Computed values

Within r2SCAN, Ca₃MgGeN₄ (Pnna, orthorhombic) is found to have a bulk modulus B0 of 90 GPa.
Within r2SCAN, MoReB₄ (P6̄m2, hexagonal) is found to have a bulk modulus B0 of 324 GPa.
Ge₂Si₄As (P3̄m1, trigonal) was studied in r2SCAN+D4, where its bulk modulus B0 equals 57 GPa.
Na2SrN6 (Immm) was studied in r2SCAN, where its bulk modulus B0 equals 39 GPa.
Cs₂SmReN₄ (P2₁/m, monoclinic) was studied in r2SCAN, where its bulk modulus B0 equals 48 GPa.
Within r2SCAN, V₆GaSi (Pm3̄, cubic) is found to have a bulk modulus B0 of 193 GPa.
Within r2SCAN+rVV10, AgInTeSe (I2₁2₁2₁, orthorhombic) is found to have a bulk modulus B0 of 48 GPa.
Lu₂AsTe (P6₃/mmc, hexagonal) was studied in r2SCAN+rVV10, where its bulk modulus B0 equals 82 GPa.
Within r2SCAN+rVV10, Rb₃InAs₂ (Ibam, orthorhombic) is found to have a bulk modulus B0 of 17 GPa.
Within r2SCAN, Mg4Al2Te7 (Cc) is found to have a bulk modulus B0 of 30 GPa.
Within r2SCAN, BaCaYInTe₄ (P2/m, monoclinic) is found to have a bulk modulus B0 of 34 GPa.
Within r2SCAN, SrTa3O6 (Immm) is found to have a bulk modulus B0 of 192 GPa.
Within r2SCAN, BaCu2O4 (I41/a) is found to have a bulk modulus B0 of 115 GPa.
(C₂H₆)(CH₄)(HCl)₂(PCl₂F) (P1, triclinic) was studied in r2SCAN+rVV10, where its bulk modulus B0 equals 6 GPa.
HfSnO₃ (R3̄, rhombohedral) was studied in r2SCAN+rVV10, where its bulk modulus B0 equals 41 GPa.
YAgGeTe₃ (R3m, rhombohedral) was studied in r2SCAN, where its bulk modulus B0 equals 40 GPa.